Formula; Space group; Case; Functional; Remark; Result
ScMgS₂; R3̄m; (112̄0) slab, thickness t = 7.2 Å; r2SCAN+rVV10; -; specific surface energy 1.3 J m⁻²
Ga₂AuLa; R3̄m; neutral point defect Va(La), simulation box of 32 atoms; r2SCAN+SOC; -; density of states N(E) averaged over approximately E_F ± 0.4 eV 0.465 states/eV per atom
MgV4S8; F-43m; -; DFT (PBEsol); -; atomic volume 18 A^3/atom
In₃Zr₂Sc; Cmmm; -; PET-OMat-S (machine-learned potential); -; "Hill shear modulus 42.74 GPa; E_Hill 109.1 GPa; polycrystalline Poisson's ratio ν (Hill average) 0.276; v_L (polycrystal) 4.412 km s⁻¹; isotropic aggregate V_S 2.452 km s⁻¹; Debye temperature derived from elastic moduli 289.0 K"
cobalt phosphosulfide; P2₁/c; -; DFT (LDA); doubtful: it includes the strain energy of another functional's geometry; ΔH_f -0.8 eV per atom
half-Heusler MnNiSb; F4̄3m; (110) slab, thickness t = 6.2 Å; DFT (PBEsol); -; net magnetic moment μ 1.3 μ_B/atom
Ni₃BaP₂; C2/m; (100) slab, thickness t = 19.8 Å; r2SCAN+rVV10; -; density of states N(E) averaged over approximately E_F ± 0.2 eV 0.683 states/eV per atom
Y3Ir; Pnma; (100) surface, 10.7 Å film; DFT (PBEsol); -; specific surface energy 1.4 J m⁻²
MgZn3Te4; P3m1; (11-20) surface, 4.3 Å film; hybrid DFT (HSE06); -; specific surface energy 0.2 J m⁻²
AlCu₂Ta; P4mm; (110) slab, thickness t = 4.0 Å; DFT (PBEsol); -; specific surface energy 2.0 J m⁻²
Ag6SiSO8; I41/amd; Au substituting for Ag (4-fold site), 1 in 12; rSCAN; -; calculated maximum gap around the Fermi energy 0.968 eV
NiInGe; F4̄3m; (110) slab, thickness t = 6.3 Å; DFT (PBEsol); -; density of states N(E) averaged over approximately E_F ± 0.2 eV 0.518 states/eV per atom